transition-state theory on r2SCAN+rVV10 (no better than guessing on published processes) gives the initial uptake of tricarbonyl(1,3-cyclohexadiene)ruthenium with no inhibitor on amorphous WO3 (a proxy for native W oxide) versus amorphous SiO2 at OH surface densities of 4.1 and 4.1 nm⁻² respectively (precursor partial pressure 10 Pa) (remark: this method missed its lab check on sticking probabilities; first steps on ideal surfaces, not a film's selectivity; one patch of a glass that a learned potential made; the limits are for a further step that takes 1 s or no time; the slab has a lower form; this approach missed its lab check on selectivity; uptake on SiO2 may be too low; uptake on oxidised W may be too high) a lower end of the estimated range of log10 of the oxidised W versus SiO2 uptake-rate ratio at 150 °C of -5.7, a lower end of the estimated range of log10 of the oxidised W versus SiO2 uptake-rate ratio at 250 °C of -7.2, a lower end of the estimated range of log10 of the oxidised W versus SiO2 uptake-rate ratio at 350 °C of -7.2, an upper limit of log10 of the uptake rate on oxidized W over that on SiO2 at 150 °C of 6.0, an upper limit of log10 of the uptake rate on oxidized W over that on SiO2 at 250 °C of 7.1 and an upper limit of log10 of the uptake rate on oxidized W over that on SiO2 at 350 °C of 5.7.